Computed values

Within rev-vdW-DF2, CH3I* → CH3* + I* on Al/Cu-terminated η2-CuAl(001) (axes b < c < a) is found to have a C-I separation at the saddle point for the dissociating bond of 2.52 angstrom, an abs(ν_imag) at the TS, rigid slab of 329 cm-1, a q_Bader(ads) at the TS of -0.47 e and a zero-point energy correction to the forward activation energy of -0.05 eV.